First-principles data

Formula & Space group & Method & Superconducting temperature by isotropic Eliashberg theory [K] \\
\hline
CaSr$_2$Ra & P4/mmm, no. 123 & isotropic Eliashberg theory in PBEsol & 0.0 \\